Simulation summary

| compound | symmetry | method | energy of mixing from AgTlSnF6 and AgTlSnCl6 in the P312 structure [meV/atom] |
|---|---|---|---|
| AgTlSnClF5 | P1 | optB88-vdW | -9.809 |